Calculations on Rb2SiS3 [C2/m] (temperature: 60) with r2SCAN meta-GGA yield a lattice thermal conductivity in its best direction at 60 K by the Boltzmann equation in r2SCAN of 4.26 W/(m K), a mean lattice thermal conductivity with one isotope of each element at 60 K by the Boltzmann equation in r2SCAN of 3.30 W/(m K), a share of the heat-carrying phonons' scattering that is by four-phonon collisions at 60 K by the Boltzmann equation in r2SCAN of 5.7 %, a free path beyond which half of the heat is carried at 60 K by the Boltzmann equation in r2SCAN of 66.9 nm, a lattice thermal conductivity along a at 60 K by the Boltzmann equation in r2SCAN of 2.98 W/(m K) and a lattice thermal conductivity along b at 60 K by the Boltzmann equation in r2SCAN of 4.26 W/(m K).